Calculated properties

## ReTlKF6 [P-31c]
r²SCAN shifted to the HSE06 gap results
n(E ⊥ c) at 589 nm: 1.60
nc(589 nm): 1.58

## Cu5GeP [P4/mmm]
r²SCAN results
ε″ (interband, 0.5 eV): 43
ε″ (interband, 0.75 eV): 31
ε″ (interband, 1 eV): 16
ε″ (interband, 1.25 eV): 13
ε″ (interband, 1.5 eV): 9.4
ε″ (interband, 2 eV): 8.2